Computed values

When La2Ir4GeAs3 (P-4m2) is calculated with r2SCAN, the per-atom electron population of the occupied La(5d) states is 2.3, the normalized first moment of the occupied La 5d projected density of states about EF is -2.96 eV, the per-atom electron population of the occupied La(4f) states is 0.2, the normalized first moment of the occupied La 4f projected density of states about EF is -2.04 eV, the per-atom electron population of the occupied Ir(5d) states is 7.9 and the normalized first moment of the occupied Ir 5d projected density of states about EF is -3.22 eV.
When Sc3MnRu4 (P4/mmm) is calculated with r2SCAN, the per-atom electron population of the occupied Sc(3d) states is 1.8, the normalized first moment of the occupied Sc 3d projected density of states about EF is -1.95 eV, the per-atom electron population of the occupied Mn(3d) states is 5.5, the normalized first moment of the occupied Mn 3d projected density of states about EF is -2.89 eV, the per-atom electron population of the occupied Ru(4d) states is 7.5 and the normalized first moment of the occupied Ru 4d projected density of states about EF is -1.98 eV.